- BaPtGe₃ (I4mm), pair: Ge Pt: a learned potential, in random cells that it relaxed and DFT didn't E_ord (MLIP energies, cells relaxed with the MLIP and not DFT) 184 meV atom⁻¹
- Tl₂Pb₂Te₃ (I-4), pair: Pb Tl: a learned potential, in random cells that it relaxed and DFT didn't E_ord (MLIP energies, cells relaxed with the MLIP and not DFT) 8 meV atom⁻¹